substitutional N on the O site in amorphous Ga-Zn-O (Ga:Zn = 1:5), mean over sites by r2SCAN meta-GGA (remark: a learned potential made the glass; not checked against measurements, and a related check on crystals missed) -> ΔE_rxn of O vacancy filling (½N2 reference, charge 0 → -1, E_F = E_C, negative when favored) 0.34 eV, ΔE_rxn of O vacancy filling (½N2 reference, charge +2 → -1, E_F = E_C, negative when favored) -0.02 eV
tetragonal (P42/nmc) HfO2 with Sr on 6.25% of the cation sites and compensating vacancies on 3.12% of the O sites, clamped to the polar phase's (111) plane at +2% biaxial strain, in its own lowest orientation, one quasi-random Hf30Sr2O62 cell by r²SCAN+rVV10 (remark: not checked against measurements; the tetragonal cell is distorted, and is tetragonal only on average) -> minimum pseudocubic lattice parameter 5.112 Å, intermediate edge length of the pseudocubic cell 5.114 Å, longest pseudocubic lattice constant 5.218 Å